Calculated properties

Task: estimate the PBE0-D3(BJ)//ωB97X-D3(BJ) result for the gas-phase dissociative ionization e⁻ + Si(NMe2)2(NEtMe) → Si(NMe2)2⁺ + NEtMe + 2 e⁻ (remark: not checked against measurements).
Answer: thermochemical onset at 0 K 9.35 eV

Task: estimate the optB88-vdW//rev-vdW-DF2 result for the reaction RhH(CO)2* → RhH(CO)* + CO* on Rh(111) (remark: this method puts whole depositions too far uphill).
Answer: ΔE_rxn (species adsorbed separately) 0.04 eV

Task: estimate the r2SCAN+rVV10 result for a surface Ru atom (bonded to 9 Ru, and to C of the adsorbate; 0.1 Å above the adsorbate-free surface's top heavy atom) beside reacted CoCp(CO)2 (split into C6H5CoO (on Ru) and CO (on Ru)) on bare (0001)-oriented ruthenium surface (surface coverage 0.99 nm⁻²) (remark: other products may be lower).
Answer: shortest Ru–Ru bond length 2.70 Å, Ru-Ru bond length (max) 2.72 Å and interatomic distance of the Ru-C bond (substrate to adsorbate) 1.86 Å

Q: What does HSE give for the Ge_Si defect in quartz (silicon dioxide) (P3_221, no. 154) (charge -1, spin 1/2, about C1 symmetry, nucleus: O with 1 Si at 1.59 Å and 1 Ge at 1.80 Å, 1.8 Å from the atom with the most spin) (remark: a lower, rearranged state exists)?
A: The ¹⁷O principal hyperfine coupling constant (smallest in magnitude) is -37.3 MHz, the oxygen-17 hyperfine interaction tensor eigenvalue with the middle absolute value is -37.6 MHz, the largest-magnitude principal value of the ¹⁷O hyperfine tensor is -51.6 MHz and the A_iso^core(¹⁷O) is 2.70 MHz.

Task: estimate the HSE06 on r2SCAN geometries result for an O atom (bonded to 3 In; 2.89 Å from the defect) at interstitial H (charge -1; as H on metal; nearest metals In at 1.8 Å, Ga at 1.9 Å, Zn at 3.3 Å, In at 3.4 Å and In at 3.4 Å) in amorphous In-Ga-Zn oxide (In:Ga:Zn = 2:2:1) (remark: such values missed their lab check; a learned potential made the glass; usually not the lowest form at this charge; includes a lasting rearrangement of the glass).
Answer: NQCC C_Q for ¹⁷O 4.11 MHz

Q: What does HSE06 on r2SCAN geometries give for an In atom (bonded to 5 O; to 6 O without the defect; 2.39 Å from the defect) at an O vacancy (charge 0; the missing O was bonded to 2 In and 2 Zn; nearest metals Zn at 1.6 Å, In at 1.7 Å, In at 2.4 Å, Zn at 2.4 Å and Zn at 3.7 Å) in non-crystalline In–Ga–Zn oxide with [In]:[Ga]:[Zn] = 2:1:3 (remark: such values missed their lab check, which had only other elements; a learned potential made the glass)?
A: The ¹¹⁵In quadrupolar coupling constant C_Q is -147 MHz.

Task: estimate the rev-vdW-DF2//PBE0-D3(BJ) result for the gas-phase reaction Ni(CO)4 → Ni(CO)3 + CO (remark: the same calculation in ωB97M-V missed its lab check).
Answer: molar enthalpy of reaction at 298 K 120.8 kJ/mol

Q: What does HSE give for Fe on Si's site in diamond cubic Si (Fd-3m) (in its lowest form at each charge)?
A: The isotropic elastic dipole in charge state -1 with the Fermi level at the VBM (positive for lattice expansion) is 2.0 eV.

Task: estimate the GGA-PBEsol result for H atoms dispersed at random in the lattice interstices of IrAl (Pm-3m, no. 221) (2.8 defects per 100 lattice sites).
Answer: density 13.5 g/cm^3 and relative volume difference from the pristine crystal with the same number of sites (uncertain by 0.5 percentage points or more) 1.1 %

Q: What does CCSD(T)//ωB97X-D3(BJ) give for the O⁻ + IrOCl⁺ ion-pair channel of gas-phase IrO2Cl under electron impact (remark: not checked against measurements; some of this molecule's thresholds have a large triples correction)?
A: The thermochemical onset at 0 K is 13.60 eV.

Task: estimate the harmonic transition-state theory on RPBE//rev-vdW-DF2 result for CH2NH2_ads → CH2NH_ads + H_ads on silicon-terminated NbSi2(10-12).
Answer: log10 of the forward rate constant in s⁻¹ at 200 °C 0.8, log10 of the forward rate constant in s⁻¹ at 300 °C 2.9, log10 of the forward rate constant in s⁻¹ at 400 °C 4.5 and base-10 logarithm of the per-site reverse rate constant in s⁻¹ at 300 °C and unit coverages 2.0

Q: What does r2SCAN+rVV10 give for (001)-oriented polar orthorhombic Hf0.5Zr0.5O2 (space group Pca2_1) between short-circuited (110)-oriented molybdenum electrodes (8 cation planes thick, ordered alloy, bcc Mo strained to fit the film, abrupt single-domain model, polarization counted from cubic fluorite, with 1/2 O removed for each outermost cation at its top interface, polarized toward the top interface, planes counted from the interface that the polarization points away from) (remark: not checked against measurements)?
A: The layer-resolved out-of-plane cation–anion polar shift (cation layer 2) is 0.25 Å, the layer-resolved out-of-plane cation–anion polar shift (cation layer 3) is 0.27 Å, the layer-resolved out-of-plane cation–anion polar shift (cation layer 4) is 0.27 Å, the layer-resolved out-of-plane cation–anion polar shift (cation layer 5) is 0.27 Å, the layer-resolved out-of-plane cation–anion polar shift (cation layer 6) is 0.27 Å and the layer-resolved out-of-plane cation–anion polar shift (cation layer 7) is 0.27 Å.

Task: estimate the r2SCAN+rVV10 with HSE06 band edges result for I on Se's site in 2H-WSe2 (P63/mmc) (in the growth that favours it most, with chemical potentials relative to the elements of -1.06 eV for I and -0.92 eV for Se) (remark: the defect may not keep this charge in a larger cell; not checked against measurements).
Answer: formation energy in the -2 charge state with the Fermi level at the valence band maximum 6.37 eV

Q: What does LAK on r2SCAN geometries give for a Ga atom (bonded to 4 O; 3.51 Å from the defect) at an O vacancy holding one H (charge -1; as H on metal; the missing O was bonded to 4 In; nearest metals In at 1.9 Å, In at 2.0 Å, In at 2.5 Å, In at 2.7 Å and Ga at 3.6 Å) in amorphous InGaZnO4 of low density (5.53 g/cm³) (remark: such values missed their lab check; a learned potential made the glass; metals trap two of the electrons, and in HSE06 such forms are almost never as stable as charge +1; includes a lasting rearrangement of the glass)?
A: The quadrupole interaction constant C_Q of the ⁷¹Ga nucleus is -12.0 MHz.

Q: What does ωB97X-D3(BJ) give for the Ru(CO)4···CH3CH2I precursor complex on the gas-phase oxidative-addition pathway to Ru(C2H5)I(CO)4 (in the singlet electronic state)?
A: The scissile C–I bond distance is 2.14 Å, the Mayer bond order (MBO) of the C–I bond cleaved during the reaction is 0.99, the ruthenium–carbon distance for the bond that the reaction forms is 3.80 Å, the MBO(Ru–C) for the bond formed during the reaction is 0.00, the ruthenium–iodine distance for the bond that the reaction forms is 2.68 Å and the MBO(Ru–I) for the bond formed during the reaction is 0.66.

Task: estimate the r²SCAN result for the Σ99 (771)[1-10] STGB in FCC aluminum (remark: not checked against measurements).
Answer: W_sep (work of separation) 1.78 J/m²

Task: estimate the LAK on r2SCAN geometries result for an In atom (bonded to 6 O; 3.69 Å from the defect) at an O vacancy holding two H (charge +2; as one H on metal and a hydroxyl; the missing O was bonded to 2 In and 1 Zn; nearest metals In at 1.9 Å, Zn at 2.3 Å, In at 2.6 Å, Ga at 2.9 Å and Ga at 3.3 Å) in non-crystalline In–Ga–Zn oxide with [In]:[Ga]:[Zn] = 3:2:1 (remark: such values missed their lab check, which had only other elements; a learned potential made the glass).
Answer: ¹¹⁵In quadrupolar coupling constant C_Q -154 MHz

Q: What does HSE06 on r2SCAN geometries give for a Ga atom (neighbours O at 1.85, 1.87 and 1.89 Å; nearest metal Zn at 2.89 Å; 1.78 Å from the defect) with the most spin in its sphere at an O vacancy holding one H (charge 0; as H on metal; the missing O was bonded to 3 In and 1 Ga; nearest metals Zn at 1.7 Å, Ga at 1.8 Å, In at 2.5 Å, Zn at 2.9 Å and Zn at 3.5 Å) in non-crystalline In–Ga–Zn oxide with [In]:[Ga]:[Zn] = 3:1:2 (remark: a learned potential made the glass; this form is never the stable one in HSE06)?
A: The site-projected s spin magnetisation (PAW sphere) is 0.085 electrons, the α minus β p-electron population in the atom's PAW sphere is 0.097 electrons and the d-orbital spin population in the atom's PAW sphere is 0.013 electrons.

Task: estimate the HSE result for the polar Pca2₁ phase of ZrO2 with 3.12 cat.% Gd and 3.12 cat.% Nb (zero stress, single Zr30GdNbO64 SQS, single domain, axis 1 ∥ long axis, axis 3 ∥ P (fluorite reference)) (remark: not checked against measurements).
Answer: elastic tensor component C11 330 GPa, elastic tensor component C22 395 GPa, elastic tensor component C33 387 GPa, elastic tensor component C23 128 GPa, elastic tensor component C13 94 GPa and elastic tensor component C12 126 GPa

Q: What does HSE give for a substitutional fluorine impurity (F_O) in an amorphous oxide of Ga and Zn in the atomic ratio 1:5 (on O site, pre-defect bond distances 1.87 Å to Ga and 2.02/2.03/2.12 Å to Zn) (remark: a learned potential made the glass; not checked against measurements; one site in one model; the ion has left its site, so it's more like an interstitial near a neutral vacancy)?
A: The (+/−) level's depth below the conduction band minimum is -0.36 eV.

Task: estimate the rev-vdW-DF2//r2SCAN+rVV10 result for the reaction C6H4N3* + H2 → benzotriazole + H* at a full inhibitor layer of benzotriazole (bound by benzotriazole + OH* → C6H4N3* + H2O; 3.6 per nm²) on a-Al2O3 slab with 7.2 surface OH per nm² (1.11 nm² supercell) (remark: r2SCAN+rVV10 missed its lab check on layers' densities and losses; one patch of a glass that a learned potential made; other bonds change too; the slab has a lower form).
Answer: transition-state energy relative to the separated reactants 1.54 eV, reaction energy from the separated reactants to the adsorbed products 0.54 eV, reaction energy to the fully separated products, referenced to the separated reactants 1.82 eV and reaction energy for desorption of the gaseous product 1.28 eV

Task: estimate the PBE0-D3(BJ)//ωB97X-D3(BJ) result for the reaction ZrH2F(g) + e⁻ → ZrH2⁺(g) + F(g) + 2e⁻ (remark: not checked against measurements).
Answer: thermochemical onset at 0 K 13.77 eV

Q: What does r2SCAN+rVV10 give for a neutral Al atom on Si's site in clean Si(001)-2×1, calculated in a cell of four dimers (1.18 nm² surface cell)?
A: The average bond length between Al in the outermost atomic layer and its host neighbors is 2.41 Å, the average aluminum–host bond length (aluminum in the second atomic layer) is 2.45 Å, the mean length of the Al atom's bonds to the host (in the third atomic layer (between the dimer rows)) is 2.44 Å, the mean length of the Al atom's bonds to the host (in the third atomic layer (under a dimer row)) is 2.66 Å, the mean length of the Al atom's bonds to the host (in the fourth atomic layer (between the dimer rows)) is 2.44 Å and the mean length of the Al atom's bonds to the host (in the fourth atomic layer (under a dimer row)) is 2.46 Å.

Task: estimate the GGA-PBEsol result for polar orthorhombic (Pca21) ZrO2 with Ca on 3.12% of the cation sites and compensating vacancies on 1.56% of the O sites (clamped to the polar phase's (111) plane at -3% biaxial strain, in its own lowest orientation, one quasi-random Zr31CaO63 cell) (remark: not checked against measurements).
Answer: energy relative to the polar orthorhombic Pca2_1 film -0.5 meV per formula unit